{"compound": "gaseous BeS", "system": "name: beryllium monosulfide", "method": "ωB97M-V//ωB97X-D3(BJ)", "remark": "not checked against measurements", "ionisation energy (vertical) [eV]": 9.13, "adiabatic ionisation energy [eV]": 8.99, "E(neutral) − E(anion) with both at the neutral equilibrium geometry [eV]": 2.13, "adiabatic electron affinity Eea [eV]": 2.20, "VDE of the anion [eV]": 2.26}
{"compound": "gaseous NC4H8", "system": "name: the neutral radical of the pyrrolidino ligand", "method": "CCSD(T)//ωB97X-D3(BJ)", "remark": "not checked against measurements", "ionisation energy (vertical) [eV]": 9.03, "IE_ad (rearranged cation structure) [eV]": 5.22, "E(neutral) − E(anion) with both at the neutral equilibrium geometry [eV]": 0.13, "VDE of the anion [eV]": 0.85}
{"compound": "gaseous Ir(thd)(CO)2", "system": "name: dicarbonyl(2,2,6,6-tetramethyl-3,5-heptanedionato)iridium", "method": "B2GP-PLYP-D3(BJ)//ωB97X-D3(BJ)", "remark": "not checked against measurements", "ionisation energy (vertical) [eV]": 8.36, "adiabatic ionisation energy [eV]": 8.21, "E(neutral) − E(anion) with both at the neutral equilibrium geometry [eV]": 0.25, "adiabatic electron affinity Eea [eV]": 0.64, "VDE of the anion [eV]": 0.86}
{"compound": "gaseous In(MeCp)Me", "system": "name: methyl(methylcyclopentadienyl)indium", "method": "ωB97M-V//ωB97X-D3(BJ)", "remark": "not checked against measurements", "ionisation energy (vertical) [eV]": 6.53, "adiabatic ionisation energy [eV]": 5.68, "E(neutral) − E(anion) with both at the neutral equilibrium geometry [eV]": 1.01, "adiabatic electron affinity (rearranged anion) [eV]": 1.76, "vertical photodetachment energy of the anion in its rearranged form [eV]": 2.46}
{"compound": "gaseous GeH2(CO)", "system": "name: carbonyldihydridogermanium", "method": "PBE0-D3(BJ)//ωB97X-D3(BJ)", "remark": "not checked against measurements", "ionisation energy (vertical) [eV]": 9.07, "adiabatic ionisation energy [eV]": 8.53, "adiabatic electron affinity Eea [eV]": 0.70, "VDE of the anion [eV]": 1.41}
{"compound": "gaseous CuBr", "system": "name: copper monobromide", "method": "CCSD(T)//ωB97X-D3(BJ)", "remark": "includes a large, rough spin-orbit shift", "ionisation energy (vertical) [eV]": 9.56}
{"compound": "gaseous AlCl2(OMe)", "system": "name: dichloro(methoxo)aluminium", "method": "ωB97M-V//ωB97X-D3(BJ)", "remark": "not checked against measurements", "ionisation energy (vertical) [eV]": 11.09, "adiabatic ionisation energy [eV]": 10.27, "adiabatic electron affinity Eea [eV]": 0.80, "VDE of the anion [eV]": 2.28}
{"compound": "gaseous TaEtCl4", "system": "name: tetrachloro(ethyl)tantalum", "method": "B2GP-PLYP-D3(BJ)//ωB97X-D3(BJ)", "remark": "not checked against measurements", "ionisation energy (vertical) [eV]": 10.19, "adiabatic ionisation energy [eV]": 8.64, "E(neutral) − E(anion) with both at the neutral equilibrium geometry [eV]": 1.76, "adiabatic electron affinity Eea [eV]": 2.04, "VDE of the anion [eV]": 2.30}
{"compound": "gaseous SbFBr2", "system": "name: dibromofluoroantimony", "method": "CCSD(T)//ωB97X-D3(BJ)", "remark": "not checked against measurements", "ionisation energy (vertical) [eV]": 10.37, "adiabatic ionisation energy [eV]": 10.16, "E(neutral) − E(anion) with both at the neutral equilibrium geometry [eV]": 0.48, "adiabatic electron affinity Eea [eV]": 1.85, "VDE of the anion [eV]": 3.54}
{"compound": "gaseous SnH3(SH)", "system": "name: trihydrido(sulfanyl)tin", "method": "CCSD(T)//ωB97X-D3(BJ)", "remark": "not checked against measurements", "ionisation energy (vertical) [eV]": 9.63, "adiabatic ionisation energy [eV]": 9.29, "adiabatic electron affinity Eea [eV]": 0.26, "VDE of the anion [eV]": 1.59}
{"compound": "gaseous Ru(MeCp)(NH2)", "system": "name: amido(methylcyclopentadienyl)ruthenium", "method": "r²SCAN-D4//ωB97X-D3(BJ)", "remark": "not checked against measurements", "ionisation energy (vertical) [eV]": 6.82, "adiabatic ionisation energy [eV]": 6.67, "adiabatic electron affinity Eea [eV]": 0.32, "VDE of the anion [eV]": 0.46}
{"compound": "gaseous SiH3(NEt2)", "system": "name: (diethylamino)silane", "method": "PBE0-D3(BJ)//ωB97X-D3(BJ)", "remark": "not checked against measurements", "ionisation energy (vertical) [eV]": 8.12, "adiabatic ionisation energy [eV]": 7.69}